At the DFT-HSE06 level, Pd5PtB4 (C2, #5) shows an E_form of -0.3 eV per atom.